First-principles data

r2SCAN predicts that Ti2TcRh (Fm-3m) has a density of 8.41 g/cm3, an energy relative to competing phases of -44 meV per atom, an E_coh per atom of 6.06 eV atom⁻¹ and a DOS at the Fermi level of 0.28 per eV per atom.
r2SCAN gives Ru3Ni (Fm-3m, #225) a density of 11.33 g/cm3, an energy relative to competing phases of 427 meV per atom, an E_coh per atom of 5.45 eV atom⁻¹ and a DOS at the Fermi level of 0.97 per eV per atom.